When orthorhombic CsKMgPb in Amm2 is calculated with PET-OMAD-S (machine-learned potential), the lowest zone-center optical phonon frequency (negative if imaginary) is 32.45 cm^-1.

When Ta4Mo2C3 in P3m1 is calculated with PET-OMat-S (machine-learned potential), the lowest zone-center optical phonon frequency (negative if imaginary) is 46.64 cm^-1.